Compound & System & Method & Distance from the sheet's mid-plane [Å] & Bader charge of Cs [e] & Hirshfeld moment of Cs [μB] & Net spin moment [μB] & Shortest Cs-N distance [Å] & Shortest Cs-B distance [Å] \\
\hline
Cs on free-standing 1L h-BN with a single-ring hexavacancy & at the saddle point for penetration through the sheet & r²SCAN+rVV10 & 0.03 & 0.82 & 0.12 & 1 & 2.87 & 3.03 \\